Simulation summary

HSE06 predicts that tetragonal CuInSiTe4 in I-4 has a lattice parameter a of 6.277 Å and a unit-cell parameter c of 11.32 Å.